compound & symmetry & case & method & remark & result \\
\hline
CdI2-type hafnium(IV) sulfide & - & Mn$_{i}$, at the chemical-potential limit giving the lowest formation energy, Δμ(Mn) = -0.48 eV (elemental reference) & r²SCAN+rVV10 with HSE06 band edges & a lower state may be missing; not checked against measurements & ΔE$_{f}$(q = +2) with the Fermi energy at the VBM -3.08 eV; ΔE$_{f}$(q = +1) with the Fermi energy at the VBM -1.40 eV; formation energy with the Fermi level at midgap -1.23 eV \\
hafnium zirconate (HfZrO$_{4}$) & P2$_{1}$, No. 4 & Cd$_{Zr}$, alloy with ordered site occupancies, growth conditions best suited to forming the defect, μ_Cd − μ_Cd(elemental) = -1.42 eV, μ_Zr − μ_Zr(elemental) = -9.04 eV & r²SCAN with HSE06 band edges & not checked against measurements & ΔE$_{f}$(q = 0) with the Fermi energy at the VBM 3.47 eV; ΔE$_{f}$(q = -1) with the Fermi energy at the VBM 4.50 eV; ΔE$_{f}$(q = -2) with the Fermi energy at the VBM 5.61 eV; formation energy with the Fermi level at midgap -0.10 eV \\
Al$_{7}$BN$_{8}$ & Cm, No. 8 & Mo$_{i}$, alloy with ordered site occupancies, growth conditions best suited to forming the defect, μ_Mo − μ_Mo(elemental) = 0 eV & r²SCAN with HSE06 band edges & a lower state may be missing; not checked against measurements & ΔE$_{f}$(q = +2) with the Fermi energy at the VBM 0.27 eV; ΔE$_{f}$(q = +1) with the Fermi energy at the VBM 1.99 eV; ΔE$_{f}$(q = 0) with the Fermi energy at the VBM 4.40 eV; ΔE$_{f}$(q = -1) with the Fermi energy at the VBM 8.60 eV; ΔE$_{f}$(q = -2) with the Fermi energy at the VBM 13.30 eV; ΔE$_{f}$(q = -3) with the Fermi energy at the VBM 18.36 eV \\
GaAlSb$_{2}$ & P$\bar{4}$m2, No. 115 & Nb$_{Al}$, alloy with ordered site occupancies, growth conditions best suited to forming the defect, μ_Nb − μ_Nb(elemental) = -0.81 eV, μ_Al − μ_Al(elemental) = -0.37 eV & r²SCAN+rVV10 with HSE06 band edges & the defect may not keep this charge in a larger cell; not checked against measurements & ΔE$_{f}$(q = +2) with the Fermi energy at the VBM 2.73 eV \\